WNCl2 in No. 63
functional: r2SCAN+U+rVV10
calculated band-gap energy: 0.00 eV